First-principles data

According to r2SCAN0, CrCa16Cs15I16Br32 [Fmm2] has a volume of 39.7 Å³ per atom. At the r2SCAN+U+rVV10 level, Cu2Si2O5 [I422] shows a volume of 15.8 Å³ per atom. At the r2SCAN level, Rh2Ir5Sn6Po2 [P-3m1] shows a volume of 21.0 Å³ per atom. According to r2SCAN+U, Ti23RhO48 [Cm] has a volume of 12.0 Å³ per atom.